Simulation summary

RPBE//rev-vdW-DF2 run on atomic H on CO-precovered Ru(10-15) (8.9 CO/nm²), 1.35 nm² surface supercell (remark: the same calculation in rev-vdW-DF2 missed its lab check on clean surfaces; the search may have missed a lower arrangement of the layer) finished: formation energy relative to H2(g) = -0.22 eV, ΔΔE_ads vs. clean surface (positive = weaker binding) = 0.31 eV
r²SCAN+rVV10 run on a-ZrSiO4, one Ar atom, at one cell's bottleneck, in a ring of 5 Zr, 4 Si and 9 O atoms, centred 1.83 Å from the nearest atom of the undisturbed glass, closest contact Ar to O 2.57 Å (remark: a learned potential made the glass; bonds of the glass change) finished: length of the jump through the saddle point = 4.7 angstrom, largest shift in position of a glass atom from before to after the hop = 0.2 angstrom, migration energy Em for that individual jump from its shallower side, computed with coarser settings = 1.05 eV, energy barrier for that single jump from its lower-energy side at coarser settings = 1.21 eV